Simulation summary

α-Al2O3, oxygen vacancy complexed with a fluorine substitutional on oxygen (VO–FO), charge 0, spin 1/2, about C1 symmetry, nucleus: Al with 3 O at 1.87 to 2.05 Å, with the most spin | HSE06 | quadrupole coupling constant C_Q(²⁷Al) -12.5 MHz | nuclear quadrupole coupling asymmetry η 0.88 | Voronoi spin population of the atom 0.249 electrons | s-orbital spin population in the atom's PAW sphere 0.012 electrons | local p-channel spin population (PAW-sphere projection) 0.080 electrons | integrated d spin density inside the atomic PAW sphere 0.022 electrons
*AlH3 + *RhCl3 → *AlH3Cl + *RhCl2 on the mixed Al/Rh-terminated RhAl(110) surface | harmonic transition-state theory on optB88-vdW//rev-vdW-DF2 (remark: the same calculation in rev-vdW-DF2 missed its lab check on barriers; no saddle, as the path falls straight to the products) | base-10 logarithm of the per-site forward rate constant in s⁻¹ at 200 °C and unit coverages 13.0 | base-10 logarithm of the per-site forward rate constant in s⁻¹ at 300 °C and unit coverages 13.1 | base-10 logarithm of the per-site forward rate constant in s⁻¹ at 400 °C and unit coverages 13.1 | log10(k_rev/s⁻¹) at 300 °C, per site at unit coverages 3.5
Al(CH3)Br* → AlBr* + CH3* on Al-terminated γ-TiAl(110) | harmonic transition-state theory on optB88-vdW//rev-vdW-DF2 (remark: the same calculation in rev-vdW-DF2 missed its lab check on barriers) | decadic logarithm of the forward rate coefficient in s⁻¹ at 200 °C 7.9 | decadic logarithm of the forward rate coefficient in s⁻¹ at 300 °C 8.6 | decadic logarithm of the forward rate coefficient in s⁻¹ at 400 °C 9.1 | log10(k_rev/s⁻¹) at 300 °C, per site at unit coverages 11.2
amorphous In-Ga-Zn oxide (In:Ga:Zn = 2:1:1), O atom (of those within 4 Å) whose 1s level changes most at an O vacancy holding one H (charge +1) | r²SCAN ΔSCF (remark: not checked against measurements; a learned potential made the glass; without the cell's charged background, about 0.2 eV higher per unit of positive charge; some sites include a lasting rearrangement of the glass) | mean O 1s binding energy of 20 sites minus that of all O atoms in the defect-free film 0.29 eV | shift in O 1s core-electron binding energy (ΔCEBE) from the O average of the film without defects, minimum of 20 sites -0.53 eV | ΔBE(O 1s) relative to the O mean in the defect-free film (max of 20 sites) 0.87 eV | site-averaged O 1s CLS in 2 In + 1 Ga + 1 Zn coordination (4 sites, site BE minus mean O BE in the defect-free film) 0.24 eV | O 1s core-level binding energy shift relative to the O average in the defect-free film, averaged over the 3 sites bonded to 2 In and 2 Zn 0.34 eV | O 1s core-level binding energy shift relative to the O average in the defect-free film, averaged over the 4 sites bonded to 3 In and 1 Ga 0.51 eV
bixbyite In2O3 (Ia-3), Co migration by the interstitial mechanism, path: the lowest for long-range travel, charge +2 | r2SCAN (remark: a rival form or path lies close; the supercell may bias an open shell's anisotropy; not checked against measurements) | lowest eigenvalue of the saddle-point elastic dipole tensor relative to the orientation-averaged ground state (positive for lattice expansion) -0.5 eV | middle principal value of the elastic dipole difference between the transition state and the orientational average of the ground state, positive for expansion 8.8 eV | highest principal value of the activation elastic dipole tensor (saddle point minus orientation-averaged ground state, positive for expansion) 10.6 eV
InGaZnO4 in a low-density amorphous state at 5.24 g/cm³, O atom (bonded to 1 Ga and 2 Zn; 3.02 Å from the defect) at an O vacancy holding two H (charge 0; as two H on metals; the missing O was bonded to 2 Ga and 1 Zn; nearest metals Ga at 1.7 Å, Ga at 1.9 Å, Zn at 3.4 Å, In at 3.9 Å and Ga at 4.1 Å) | LAK on r²SCAN geometries (remark: such values missed their lab check; a learned potential made the glass) | C_Q (e²qQ/h) of ¹⁷O 4.40 MHz
interstitial H at the coincidence interface of Si-terminated CoSi2(111) with N-terminated wurtzite AlN(000-1), area per solute 1.10 nm², supercell with 9:13 surface cells, rotation angle 13.9°, in-plane strains in AlN of 0.7% and 0.7% | RPBE (remark: the same calculation in r2SCAN missed its lab check; an idealized interface, with no sites tried inside the AlN; the conductor would break within itself first) | effect of solute on work of separation, per solute atom, Rice-Wang (positive = cohesion-enhancing, negative = embrittling), CoSi2-side fracture surface carrying the solute 0.01 eV
gaseous TaI3, partial pressure 10 Pa in 100 Pa of N2 | unimolecular rate theory on r²SCAN-D4//PBE0-D3(BJ) (remark: the same calculation in ωB97M-V missed its lab check on main-group rates; a ground state's spin is unsure) | common logarithm of the upper bound to the total one-step unimolecular thermal decomposition rate in s⁻¹ at 100 °C -30.4 | common logarithm of the upper bound to the total one-step unimolecular thermal decomposition rate in s⁻¹ at 200 °C -21.4 | common logarithm of the upper bound to the total one-step unimolecular thermal decomposition rate in s⁻¹ at 300 °C -15.6 | common logarithm of the upper bound to the total one-step unimolecular thermal decomposition rate in s⁻¹ at 400 °C -11.6
amorphous indium-zinc oxide (1:1 In:Zn), In atom (bonded to 5 O and 1 H; to 6 O without the defect; 1.98 Å from the defect) at an O vacancy holding two H (charge 0; as two H on metals; the missing O was bonded to 4 In; nearest metals In at 2.1 Å, In at 2.1 Å, In at 2.3 Å, In at 2.5 Å and In at 3.5 Å) | HSE06 on r²SCAN geometries (remark: such values missed their lab check, which had only other elements; a learned potential made the glass; includes a lasting rearrangement of the glass) | ¹¹⁵In quadrupolar coupling constant C_Q -188 MHz
isolated neutral Ni–Zr atom pair, lowest electronic state found, unrestricted calculation | scalar-relativistic r²SCAN | expectation value of S² at a separation of 2 Å 2.02
gaseous GeCl2(OtBu), name: (tert-butoxo)dichlorogermanium | B2GP-PLYP-D3(BJ)//ωB97X-D3(BJ) (remark: not checked against measurements) | vertical IP 8.77 eV | EA_v 2.34 eV | EA (adiabatic) 3.38 eV | anion vertical electron detachment energy (VEDE) 4.23 eV
gaseous Se(vinyl)2, name: divinylselenium | r²SCAN-D4//ωB97X-D3(BJ) (remark: not checked against measurements; the ion is at best metastable) | EA (adiabatic) -0.47 eV | anion vertical electron detachment energy (VEDE) 1.10 eV
α-cristobalite SiO2(101) with 4.9 single silanols per nm², etch step (*CH2)(*O)2SiF + HF(g) + HF(g) → (*CH2)(*O)SiF2 + *OH + HF(g) (HF breaking the Si-O back bond, with a second HF as the proton's relay; CH2 in place of one of the site's O neighbours), 1.63 nm² cell | RPBE//r²SCAN+rVV10 (remark: not checked against measurements) | E(slab with both reactants co-adsorbed) − E(slab) − ΣE(isolated molecules) -0.71 eV | reaction energy from separated reactants to separated products 0.47 eV | reaction energy E_rxn (separated reactants to separated products, best of the sites sampled) -0.04 eV | ΔE_rxn from isolated reactants to adsorbed products (before desorption) 0.21 eV
the Σ83 (735)[11-2] symmetric tilt grain boundary in CsCl-type IrAl | r²SCAN + Landauer transport (remark: this method missed its lab check on pure metals' clean boundaries; may not be converged) | resistance-area product 9.19 fΩ m² | mean reflection coefficient for electrons 74.0 % | areal Landauer conductance 0.08059 ×10¹⁵ S/m²
amorphous Si2N2O with 1.7 NH2, 3.4 OH and 3.4 NH per nm², etch step (*NH)2(*O)SiF + HF(g) → (*NH)(*O)SiF2 + *NH2 (HF breaking the Si-N back bond), at the Si that starts bonded to F at 1.59, O at 1.64, N at 1.69 and N at 1.71 Å, whose 1.71 Å bond breaks, 1.18 nm² cell | r²SCAN+rVV10 (remark: one patch of a glass that a learned potential made; one site of one small amorphous model; the surface is metastable, as it has a lower form) | Hirshfeld atomic charge q(Si) of the reacting atom at the TS 0.55 e | Hirshfeld atomic charge q(F) of the reacting atom at the TS -0.32 e | Hirshfeld atomic charge q(H) of the reacting atom at the TS 0.09 e
BPSG with an atomic ratio B:P:Si = 3:2:14 (modeled as Si28B6P4O75), one N2 molecule, site of lowest insertion energy in one supercell, nearest atom of the unperturbed glass 3.06 Å from its center, tightest contact N–O 3.03 Å, thermal motion neglected | r²SCAN+rVV10 (remark: the glass is a bond-switching model) | net AIM charge on the molecule -0.01 e | bond length of the molecule 1.112 Å | max. glass-atom displacement 0.09 Å | ΔE_strain of the amorphous host 0.01 eV
gas-phase reaction Rh(allyl)(C2H4)2 + H2 → RhH(C2H4)2 + propene | ωB97M(2)//PBE0-D3(BJ) (remark: not checked against measurements; the saddle lies below the separated products; oxidative addition wasn't searched) | ΔH^‡ at 298 K for one step, referenced to isolated reactants 43.3 kJ/mol
ethylenediamine-mediated hydrolysis of the organosilicate low-k model compound Si(OH)3–CH3 at its Si–C bond in aqueous medium, 3 additional explicit H₂O, etchant at 1 mol L⁻¹, associative reaction path | r²SCAN-D4/SMD//B3LYP-D4 (remark: this method missed its lab check) | complexation free energy at 25 °C (reactant complex minus separated reactants) 1.3 kJ/mol | free energy of TS1 (Si–O formation with H transfer) relative to the isolated reactants at 25 °C 51.5 kJ/mol | free energy ΔG of the reaction intermediate referenced to infinitely separated reactants (adduct, 25 °C) 49.1 kJ/mol | Gibbs free energy of TS2 (Si–C bond cleavage with H transfer) relative to the separated reactants at 25 °C 145.3 kJ/mol | Gibbs free energy of the product complex relative to the separated reactants at 25 °C -98.3 kJ/mol
gaseous Ru(EtCp)⁻, triplet, anion of: (ethylcyclopentadienyl)ruthenium | r²SCAN-D4//ωB97X-D3(BJ) (remark: a ground state's spin is unsure) | electronic energy of the quintet relative to the triplet 0.02 eV
m-phase HfO2(001) on an amorphous SiO2 layer, Si atom (bonded to 1 H at 1.45 Å and 3 O at 1.62 to 1.66 Å; bonded to the added H; 1.5 Å into the amorphous SiO2 from the interface) at an O vacancy with added 2 H (charge 0; 0.3 Å into the amorphous SiO2 from the interface) in a stack | HSE06 ΔSCF (remark: atoms' shifts narrowly missed their lab check; one small model of the interface; atoms move off their sites; the frozen core made Si's shifts 12% too large in test molecules) | Si 2p binding energy shift with respect to the same atom without the defect -0.49 eV
amorphous Si3N4 with 4.3×10¹⁴ cm⁻² NH2 and 4.3×10¹⁴ cm⁻² NH, reaction Mo(CO)6 → Mo(CO)5* + CO at a full inhibitor layer of butanoic acid (bound by nPrCOOH + NH2* → C4H7O2* + NH3; 4.3 per nm²), less one molecule per cell,, surface cell area 1.16 nm² | ωB97M-V//r²SCAN+rVV10 (remark: not checked against measurements; its edge-sharing tetrahedra may be unusually reactive; one patch of a glass that a learned potential made; the slab has a lower form) | reaction energy to the adsorbed products, relative to the separated reactants 0.73 eV
1,3-dimethylimidazol-2-ylidene adsorbed on bare β-Mo2N(001), coverage 0.69 per nm², intact | r²SCAN+rVV10 (remark: the surface is metastable, as it has a lower form) | substrate deformation energy E_def,sub 0.53 eV | molecular deformation energy on adsorption 2.39 eV | interaction energy (E_int) of the distorted fragments, adsorbate and surface -5.71 eV | non-local van der Waals contribution to the adsorption energy -0.75 eV
hydroxylated monoclinic HfO2(-111), with 2.3 terminal OH and 2.3 bridging OH per nm², Cl atom (in Cl3Zr; bonded to Zr, and to Hf of the surface; one of 2 alike) of reacted ZrCl4 (split into Cl3Zr (on Hf and O) and Cl (on Hf)), coverage 0.76 per nm² | HSE06 ΔSCF on r²SCAN+rVV10 geometries (remark: not checked against measurements; other products may be lower) | Cl 2p3/2 core-electron binding energy shift (ΔCEBE) relative to Cl bound to Zr in an isolated ZrCl4 molecule -2.22 eV
amorphous In-Ga-Zn oxide (In:Ga:Zn = 1:1:2), O atom (bonded to 2 In and 1 Ga; 2.64 Å from the defect) at an O vacancy holding two H (charge 0; as two H on metals; the missing O was bonded to 1 In and 3 Zn; nearest metals Zn at 1.8 Å, In at 2.1 Å, Zn at 2.1 Å, Zn at 2.6 Å and Zn at 3.5 Å) | HSE06 on r²SCAN geometries (remark: such values missed their lab check; a learned potential made the glass; the sign means little, as η is near 1) | C_Q (e²qQ/h) of ¹⁷O 5.60 MHz